DFT results

We ran r2SCAN on FrRbTeF<sub>6</sub> in P3, trigonal and found that its formation energy is -2.63 eV/atom.